[MACE-MPA-0+D3(BJ) (machine-learned potential)] sodium gold oxide Na₃AuO₂ [R-3c]: B_0 = 48 GPa
[PBE+D3(BJ)] molybdenum rhenium sulfide Mo₃ReS₈ [Imm2], +1.5% biaxial strain parallel to (010), zero out-of-plane strain: average nearest-neighbour interatomic distance = 2.399 Å, shortest bond length from Mo to its first coordination sphere = 2.401 Å, longest Mo–neighbour distance in the first coordination sphere = 2.446 Å
[HSE06@PBE] Hf3 Se5 Te1, two-dimensional (2D) nanosheet, uniaxial strain of -1.6% parallel to the shortest primitive vector: theoretical band gap = 1.04 eV
[PET-OMat-S (machine-learned potential)] magnesium iron telluride MgFeTe₂ [P3m1]: volume per atom = 31.7 A^3/atom
[PBE+D3] Cd3 Cs2 N2 Se1 [P6/mmm] (remark: doubtful: it includes the strain energy of another functional's geometry): ΔH_f = 0.14 eV/atom
[MACE-MPA-0 (machine-learned potential)] intermetallic Fe₂CoPt [Amm2]: Voigt–Reuss–Hill shear modulus = 73.29 GPa, Young's modulus (Voigt–Reuss–Hill average) = 195.5 GPa
[r2SCAN+D4] AgBiSbI [R3m]: theoretical direct band gap = 1.157 eV
[PBE] SrAl2HfO6 [P4/mmm]: volume per atom = 10.3 A^3/atom